Within r2SCAN, orthorhombic Mg$_{14}$HfCu [Amm2] is found to have a quadrupole coupling size (Cu) of 20.8 MHz and a highest NQR line (Cu) of 10.4 MHz.

Within r2SCAN+rVV10, SrCaRhZn [R3m] is found to have a shear modulus of 11.5 GPa, a Young's modulus of 30.5 GPa, a Poisson ratio of 0.33, a density of 4.15 g/cm³, a hydrostatic bulk modulus of 25.2 GPa and a universal anisotropy index of 2.0.

Cu(NO3)2 [Pmn21] was studied in r2SCAN shifted to the HSE06 gap, where its refractive index at 589 nm (along a) equals 1.74, its refractive index at 589 nm (along b) equals 1.63 and its refractive index at 589 nm (along c) equals 1.74. As measured, Cu(NO3)2 (phase not stated) has a refractive index of 1.734 (at 589 nm, greatest principal value) and a refractive index of 1.709 (at 589 nm, least principal value).

Within r2SCAN+rVV10, triclinic C$_{9}$H$_{7}$ClF$_{3}$NO$_{4}$S [P$\bar{1}$] is found to have an elastic constant (C11) of 19.9 GPa, an elastic constant (C12) of 9.8 GPa, an elastic constant (C13) of 7.9 GPa, an elastic constant (C22) of 17.8 GPa, an elastic constant (C23) of 10.1 GPa and an elastic constant (C33) of 23.9 GPa.

Within r2SCAN, cubic In$_{3}$S$_{4}$ [Fd$\bar{3}$m] is found to have a plasma frequency of 3.55 eV, a rms Fermi velocity of 6.04 ×10⁵ m/s and a resistivity times mean free path of 23.8 ×10⁻¹⁶ Ω m².

Within r2SCAN, Mn4Co3Rh [I4/mmm] is found to have a unscreened plasma energy of free electrons of 4.43 eV, a least unscreened plasma energy over polarisations of 4.36 eV, a lowest plasmon of 9.24 eV, a sunlight absorbed by an opaque piece of 42 %, a daylight through a 10 nm film of 21 % and a width of hyperbolic range of 0.00 eV.

Within r2SCAN, Hf3MnB7 [Cmcm] is found to have a nearest neighbours (B–B) of 1.74 Å, a nearest neighbours (Mn–B) of 2.20 Å and a nearest neighbours (Hf–B) of 2.46 Å.

rhombohedral Li$_{2}$MgGeBr$_{6}$ [R3] was studied in r2SCAN+rVV10, where its quadrupole coupling size (Ge) equals 0.808 MHz and its highest NQR line (Ge) equals 0.135 MHz.